DFT results

Compound & Space group & System & Theory & Remark & Surface energy [J/m²] \\
\hline
HfPt2 & Fm-3m & (211) surface & r2SCAN & perhaps lowered by a distortion & 1.2 \\
Hf3TiPt4Sn4 & P-43m & (110) surface & r2SCAN & - & 2.1 \\
(0001) trigonal Bi1 In1 S2 surface & P$\bar{3}$m1, no. 164 & - & r2SCAN+rVV10 & - & 0.2 \\
(310) cubic Cs3 I4 Tl1 surface & Im$\bar{3}$m, no. 229 & - & r2SCAN+rVV10 & - & 0.3 \\
(10$\bar{1}$1) hexagonal As1 B1 Hf2 surface & P6$_{3}$/mmc, no. 194 & - & r2SCAN & - & 2.0 \\
(10$\bar{1}$1) trigonal Cl12 Mn1 V5 surface & P$\bar{3}$m1, no. 164 & - & r2SCAN+U+rVV10 & may be polar & 0.7 \\
(21$\bar{3}$1) rhombohedral B6 Be1 O13 Zn3 surface & R3m, no. 160 & - & PBEsol & may be polar & 1.9 \\
(01$\bar{1}$8) trigonal Mo2 S4 Se2 W1 surface & P3m1, no. 156 & - & r2SCAN+rVV10 & may be polar & 1.1 \\
(110) cubic Ga3 Ge4 Rh3 surface & Im$\bar{3}$m, no. 229 & - & r2SCAN & - & 1.3 \\
(100) cubic Co3 Fe1 O4 surface & Pm$\bar{3}$m, no. 221 & - & r2SCAN & - & 0.9 \\
(130) orthorhombic C10 Ca3 Y2 surface & Immm, no. 71 & - & r2SCAN & - & 0.8 \\
(150) orthorhombic Cr2 N3 Zn1 surface & Immm, no. 71 & - & r2SCAN & - & 1.1 \\